r²SCAN predicts that L21 NdCu2In has a magnetic moment per atom of 0.87 μ_B/atom.

AM05 gives niobium replacing indium in L12 Pt3In (sublattice concentration 1/8) an electronic density of states near the Fermi level (within about 0.4 eV) of 0.617 states/eV per atom.

N12 gives a neutral S vacancy in Mo2SSe2Te (space group P-6m2) (36-atom cell, from the pure elements) (remark: doubtful: it includes the strain energy of another functional's geometry) a defect formation enthalpy ΔH_f of 3.19 eV.

MACE-MPA-0 (machine-learned potential) predicts that TaNb2VN4 (space group P3m1) (remark: without LO-TO splitting) has an ω_max(Γ) of 561 cm^-1.

PBEsol gives the (110) surface of Ba2Zr3O8 (space group C2/m) (17.2 Å film) a calculated band gap E_g of 3.64 eV.

MACE-MPA-0 (machine-learned potential) gives Zr3Ti2Al3 (space group C2) an atomic volume of 18.9 Å3/atom.

HSE06 predicts that the (110) surface of Nb4CrN5 (space group I4/m) (9.7 Å film) has a magnetic moment per atom of 0.32 μ_B/atom.

HSE06 gives Sr2CuAgZn (space group Cm) a bulk modulus K of 29 GPa.